CdPdMgLi in F-43m, no. 216
functional: DFT (PBE)
formation energy: -0.46 eV per atom

InBNP in P3m1, no. 156
functional: PET-OMAD-S (machine-learned potential)
formation energy: -0.20 eV per atom

beryllium tungstate (BeWO<sub>4</sub>) in F-43m, no. 216
functional: DFT (PBEsol)
formation energy: -2.36 eV per atom

AlCuAg in F-43m, no. 216
functional: r2SCAN meta-GGA
formation energy: 0.13 eV per atom

Mo2CSi in P-6m2
functional: SevenNet-l3i5 (machine-learned potential)
formation energy: -0.19 eV per atom

HgNa<sub>2</sub>O<sub>2</sub> in I4/mmm, no. 139
functional: DFT-LDA
formation energy: -1.25 eV per atom

scandium(III) oxide (Sc<sub>2</sub>O<sub>3</sub>) in P-3m1, no. 164
functional: r2SCAN meta-GGA
remark: doubtful: it includes the strain energy of another functional's geometry
formation energy: -3.76 eV per atom
expt.: Sc2O3 (C-type (bcc), Ia-3): formation enthalpy = -1909 kJ/mol (298.15 K)

IrCu in P4/mmm
functional: DFT (PBEsol)
formation energy: 0.28 eV per atom

Sr4H4BrCl3 in I4mm
functional: PET-OMAD-S (machine-learned potential)
formation energy: -1.60 eV per atom

ordered AlP<sub>0.5</sub>As<sub>0.5</sub> in R-3m, no. 166
functional: DFT-LDA
remark: doubtful: it includes the strain energy of another functional's geometry
formation energy: -0.32 eV per atom

TiSiC2 in P-4m2
functional: rSCAN
formation energy: -0.18 eV per atom

AlCoRhTi in P4mm, no. 99
functional: DFT (PBEsol)
formation energy: -0.75 eV per atom

NaPCO in R3m, no. 160
functional: r2SCAN meta-GGA
formation energy: -0.60 eV per atom

HfMoN2 in P-6m2
functional: SevenNet-l3i5 (machine-learned potential)
formation energy: -1.03 eV per atom

Ru2RhAg in P3m1
functional: DFT (PBEsol)
formation energy: 0.19 eV per atom

alpha-beryllium sulphate
functional: DFT (PBE)
remark: doubtful: it includes the strain energy of another functional's geometry
formation energy: -1.78 eV per atom
expt.: formation enthalpy = -288.05 kcal/mol (α, 298 K)

AgAl<sub>3</sub> in P4/mmm, no. 123
functional: r²SCAN+SOC
remark: doubtful: it includes the strain energy of another functional's geometry
formation energy: 0.01 eV per atom

CuRuTi<sub>2</sub> in P4mm, no. 99
functional: r²SCAN+D3(BJ)
formation energy: -0.23 eV per atom

Cd<sub>3</sub>ZnLi<sub>4</sub>As<sub>4</sub> in P-43m, no. 215
functional: PET-OMAD-S (machine-learned potential)
formation energy: -0.47 eV per atom

Mg3BiSb in C2/m
functional: DFT (PBE)
formation energy: -0.30 eV per atom

TiTaMo2 in P4mm
functional: DFT (PBEsol)
formation energy: -0.09 eV per atom

B<sub>4</sub>PN<sub>3</sub> in P-43m, no. 215
functional: PET-OMat-S (machine-learned potential)
formation energy: -0.59 eV per atom

AlB2-type hafnium diboride
functional: SCAN
formation energy: -1.05 eV per atom
expt.: formation enthalpy = -326.4 kJ/mol

alpha-ThSi2-type LaSi2 in I41/amd
functional: r2SCAN meta-GGA
remark: doubtful: it includes the strain energy of another functional's geometry
formation energy: -0.70 eV per atom
expt.: formation enthalpy = -44.4 kcal/mol (298 K)